| formula | symmetry | case | functional | remark | result |
|---|---|---|---|---|---|
| Sc2HfP2 | P4/mbm | - | DFT-r2SCAN | - | density of states N(E) averaged over approximately EF ± 0.2 eV 0.738 states/eV per atom |
| monoclinic W3Nb4 | Cm | - | DFT-r2SCAN | - | density of states N(E) averaged over approximately EF ± 0.2 eV 0.748 states/eV per atom |
| AlGa2Ta | - | (100)-oriented film, about 11 Å thick ({110} on the underlying tetragonal axes) | DFT-r2SCAN | - | density of states N(E) averaged over approximately EF ± 0.2 eV 0.368 states/eV per atom |
| orthorhombic Zn2Pd5Si | Pbam | (100) surface, 8.1 Å film | DFT-PBEsol | - | density of states N(E) averaged over approximately EF ± 0.2 eV 0.384 states/eV per atom |
| hexagonal Ti2ZrHf6 | P6/mmm | (11-20) surface, 9.7 Å film | optB88-vdW | - | density of states N(E) averaged over approximately EF ± 0.2 eV 1.422 states/eV per atom |
| HfTaSi | - | (100) film, about 11 Å thick (on the ordered crystal's own axes) | DFT-HSE06 | - | density of states N(E) averaged over approximately EF ± 0.2 eV 0.500 states/eV per atom |
| monoclinic Cu2Co | P2/m | (110) surface, 8.5 Å film | DFT-PBEsol | - | density of states N(E) averaged over approximately EF ± 0.2 eV 0.987 states/eV per atom; electron spin polarization in an energy window around EF -68.68 %; maximum local spin moment 1.729 μ_B |
| hexagonal PdBaP | P-6m2 | (11-20) surface, 6.2 Å film | r²SCAN+SOC | - | density of states N(E) averaged over approximately EF ± 0.2 eV 0.879 states/eV per atom |
| ZrCoGe | P4/nmm | - | r²SCAN+SOC | - | density of states N(E) averaged over approximately EF ± 0.2 eV 0.757 states/eV per atom |
| tetragonal ZnNb4Ti4 | I4/mmm | (100) surface, 9.4 Å film | r²SCAN+rVV10 | - | density of states N(E) averaged over approximately EF ± 0.2 eV 1.246 states/eV per atom |
| Ti4Nb2Mo | P-1 | (001) surface, 18.1 Å film | BLYP | - | density of states N(E) averaged over approximately EF ± 0.2 eV 1.428 states/eV per atom |
| tetragonal BiMgCa | I4/mmm | (100) surface, 9.0 Å film | v2-sregTM | - | density of states N(E) averaged over approximately EF ± 0.2 eV 0.345 states/eV per atom |
| rhombohedral Cu5Co2 | R-3m | - | DFT-PBEsol | - | density of states N(E) averaged over approximately EF ± 0.2 eV 0.475 states/eV per atom; electron spin polarization in an energy window around EF -33.32 %; shear modulus (VRH average) 75.17 GPa; Hill-averaged Young's modulus 198.7 GPa; c11 326.5 GPa; c12 135.8 GPa |
| tetragonal VMgGe | P4/nmm | (100) surface, 9.5 Å film | AM05 | - | density of states N(E) averaged over approximately EF ± 0.2 eV 0.713 states/eV per atom |
| hexagonal Au3Mn | P63/mmc | (0001) surface, 7.0 Å film | DFT-PBEsol | not the ground state; doubtful | density of states N(E) averaged over approximately EF ± 0.2 eV 0.407 states/eV per atom; electron spin polarization in an energy window around EF -31.79 % |
| ZnTi2N | - | (10-10)-oriented film, about 13 Å thick, with Zr for the outermost Ti | DFT-r2SCAN | - | density of states N(E) averaged over approximately EF ± 0.2 eV 0.548 states/eV per atom |